Q: What does r²SCAN+rVV10 give for hexagonal NdGa2 (10-11)/hexagonal LaSeF (10-12)?
A: The shortest interatomic distance across the interface is 2.44 Å and the interfacial dipole is 1.10 eV.

Q: What does r²SCAN+rVV10 give for cubic NbN (100)/tetragonal TeO2 (101)?
A: The shortest interatomic distance across the interface is 1.78 Å and the interfacial dipole is -0.85 eV.

Task: estimate the r²SCAN+rVV10 result for P42/mnm MoO2(100) on P2/c ZnWO4(010).
Answer: shortest interatomic distance across the interface 1.87 Å and interfacial dipole 1.18 eV

Task: estimate the r²SCAN+rVV10 result for cubic C (110)/orthorhombic Sr3SiO (100).
Answer: shortest interatomic distance across the interface 2.70 Å